Simulation summary

According to r2SCAN+U, NaLiMn(CO₃)(PO₄) (#4) has a net magnetic moment μ of 0.33 μB/atom.

According to r2SCAN+U, KCoRhF₆ (#149) has a net magnetic moment μ of 0.33 μB/atom.

At the r2SCAN+rVV10 level, Na₃UGe₂Se₆ (#12) shows a net magnetic moment μ of 0.00 μB/atom.

At the r2SCAN+U level, Ca₂CoScO₆ (#14) shows a net magnetic moment μ of 0.00 μB/atom.

According to r2SCAN, Tl₂Pd₂US₄ (#12) has a net magnetic moment μ of 0.00 μB/atom.

At the r2SCAN+U level, NiP₄O₁₁ (#14) shows a net magnetic moment μ of 0.12 μB/atom.

According to r2SCAN, Zr₂MnAl (#123) has a net magnetic moment μ of 0.00 μB/atom.

According to r2SCAN+rVV10, Cs2Pt3US6 (Fmmm) has a net magnetic moment μ of 0.17 μB/atom.

According to r2SCAN, Tl₂TcF₇ (#15) has a net magnetic moment μ of 0.00 μB/atom.

At the r2SCAN level, YSc₂Rh (#63) shows a net magnetic moment μ of 0.23 μB/atom.

According to r2SCAN+U+rVV10, Ti₃TeI₄Br₃ (#156) has a net magnetic moment μ of 0.00 μB/atom.

According to r2SCAN+U, FeTaNbO₆ (#102) has a net magnetic moment μ of 0.00 μB/atom.

According to r2SCAN+U, Rb₂Cu₃CoF₁₂ (#2) has a net magnetic moment μ of 0.11 μB/atom.

According to r2SCAN, VNi₆Ir (#38) has a net magnetic moment μ of 0.38 μB/atom.

According to r2SCAN, Na₃TiF₈ (#63) has a net magnetic moment μ of 0.00 μB/atom.

According to r2SCAN+U+rVV10, VO(HPO₄)·4H₂O (#2) has a net magnetic moment μ of 0.05 μB/atom.

At the r2SCAN+U level, Na₂Fe(HPO₃)₂ (#62) shows a net magnetic moment μ of 0.00 μB/atom.

According to r2SCAN, Rb₂K₂RhO₄ (#12) has a net magnetic moment μ of 0.00 μB/atom.

According to r2SCAN, Zr4Co4Ge7 (I4/mmm) has a net magnetic moment μ of 0.00 μB/atom.

According to r2SCAN, Y₅PdIn₄ (#123) has a net magnetic moment μ of 0.00 μB/atom.

According to r2SCAN, EuIn₂ (#194) has a net magnetic moment μ of 2.34 μB/atom.

According to r2SCAN+U, Ba₄CrNb₃O₁₂ (#229) has a net magnetic moment μ of 0.05 μB/atom.

At the r2SCAN+U level, ZnCr₃O(PO₄)₃ (#11) shows a net magnetic moment μ of 0.15 μB/atom.

According to r2SCAN, TiFeIrSn (F-43m) has a net magnetic moment μ of 0.00 μB/atom.